DFT (r2SCAN) gives Ta replacing Cu at the (211) twin in θ-phase CuAl2 (1.36 solute atoms per nm²) (remark: not checked against measurements; may include another fault beside the boundary; a lower, rearranged form isn't counted) a segregation energy from the same sort of site in bulk CuAl2 (negative if bound) (most stable site) of -0.89 eV.